Computed values

Formula  Space group  Case  Functional  Remark  Defect formation enthalpy ΔH_f [eV]
tetragonal SiS2  I-42d  neutral vacant sulfur site, 24-atom cell, Si-rich  PBEsol  -  1.2
NbMo3S8  P-6m2  neutral Mo vacancy (site 1 of 2), 36-atom cell, from the pure elements  MACE-MPA-0 (machine-learned potential)  doubtful: it includes the strain energy of another functional's geometry  5.3
Ge5SiN8  I-4  neutral copper in an interstitial position, 28-atom cell, from the pure elements  SevenNet-0 (machine-learned potential)  -  4.1
Ge2Si  Pmn2_1  neutral silicon antisite on the germanium site (next to 4 Ge), 24-atom cell, Ge-rich  PBE  doubtful  0.0
S  P3121  neutral O interstitial, 24-atom cell, from the pure elements  PBE  doubtful: it includes the strain energy of another functional's geometry  -0.9
HfO2  Pbca  neutral native oxygen interstitial, 24-atom cell, O-rich  r2SCAN  doubtful: it includes the strain energy of another functional's geometry  1.2
In4AlP3As2  Cm  neutral indium antisite on the arsenic site (site 2 of 2), 30-atom cell, from the pure elements  r2SCAN  doubtful: it includes the strain energy of another functional's geometry  2.5
NbMo3Se8  Pmm2  neutral vacant selenium site (site 3 of 4), 24-atom cell, from the pure elements  PBE+D3(BJ)  -  3.3
In2Bi  P6_3/mmc  neutral vacant indium site (11-fold site), 36-atom cell, In-rich  PBE  doubtful: it includes the strain energy of another functional's geometry  0.1
ZnAl2SiO6  P-3m1  neutral silicon antisite on the zinc site, 40-atom cell, from the pure elements  PBE+D3(BJ)  -  0.2
Sc2In2AlN5  R3m  neutral vacant indium site (site 2 of 2), 40-atom cell, from the pure elements  PET-OMat-S+D3(BJ) (machine-learned potential)  -  4.3
Hf3Si3P8  Imm2  neutral vacant phosphorus site (site 3 of 4), 28-atom cell, from the pure elements  r2SCAN  doubtful: it includes the strain energy of another functional's geometry  0.2